DFT results

r2SCAN meta-GGA run on CaScPt2Ga2 (P-3m1, No. 164) finished: electrons per atom (filled shells, Sc 3d) = 1.8, band centre from the Fermi level (filled shells, Sc 3d) = -2.53 eV, electrons per atom (filled shells, Pt 5d) = 9.0, band centre from the Fermi level (filled shells, Pt 5d) = -3.41 eV, electrons per atom (filled shells, Ga 4s) = 1.4, band centre from the Fermi level (filled shells, Ga 4s) = -6.54 eV
r2SCAN+rVV10 run on Cs6AuH2Br3 (C2/m, No. 12) finished: hole mass (along b) = 9.7 m_e, hole mass (along c) = 34 m_e